formula & system & theory & remark & result \\
\hline
a-InGaO (In:Ga = 1:1) & O atom (neighbours Ga at 1.77 Å (which has 4 O), Ga at 1.79 Å (4 O)), non-defective cell, melt-quench realization 8, spectrum broadened by 1 eV, photon energies calibrated using the experimental ZnO peak & LAK with a full core hole on r2SCAN geometries & such values missed their lab check; a learned potential made the glass & oxygen K-edge XAS onset (0.25 Mb cross-section threshold) 531.73 eV; spectral centroid Ec of the oxygen K-edge absorption in the range 528 to 548 eV 538.51 eV; position of the 1st of 2 absorption peaks at the O K edge 536.0 eV; O K-edge XAS peak position (peak 2 of 2) 539.5 eV \\
monoclinic P21/c HfO₂ co-doped with La (3.12%) and P (3.12%) on the cation sublattice & 0 GPa, Hf₃₀LaPO₆₄ quasirandom supercell, single configuration & r²SCAN & - & average clamped static dielectric constant 18.4; minimum principal static dielectric constant (clamped, constant strain) 15.5; middle eigenvalue of the static dielectric tensor at fixed strain 18.9; largest principal low-frequency dielectric constant, clamped (fixed strain) 21.0 \\
a-InZnO (In:Zn = 1:2) & Zn atom (bonded to 4 O; 2.77 Å from the defect) at interstitial H (charge -1; as a hydroxyl; nearest metals Zn at 2.5 Å, Zn at 2.6 Å, Zn at 2.6 Å, In at 2.7 Å and In at 2.7 Å) & r²SCAN & not checked against measurements; a learned potential made the glass; it may ionize in a larger cell; metals trap two of the electrons, and in HSE06 such forms are almost never as stable as charge +1; includes a lasting rearrangement of the glass; without the cell's charged background, about 0.2 eV higher per unit of positive charge; with the core hole its sign may differ & Zn 1s binding energy shift in the initial-state approximation, relative to the Zn mean in the pristine film 0.30 eV; defect-induced initial-state shift in the Zn 1s binding energy of the same atom 0.01 eV \\
non-crystalline In–Ga–Zn oxide with [In]:[Ga]:[Zn] = 4:2:3 & O atom (neighbours Zn at 1.95 Å (which has 4 O), Ga at 1.97 Å (5 O), In at 2.07 Å (5 O)), non-defective cell, melt-quench realization 6, spectrum broadened by 1 eV, photon energies calibrated using the experimental ZnO peak & r2SCAN with a full core hole & such values missed their lab check; a learned potential made the glass & oxygen K-edge XAS onset (0.25 Mb cross-section threshold) 531.52 eV; spectral centroid Ec of the oxygen K-edge absorption in the range 528 to 548 eV 538.51 eV; position of the 1st of 4 absorption peaks at the O K edge 535.4 eV; O K-edge XAS peak position (peak 2 of 4) 538.0 eV; oxygen K-edge NEXAFS peak position (3rd peak out of 4) 540.4 eV; O K-edge XAS peak position (4th of 4 peaks) 546.6 eV \\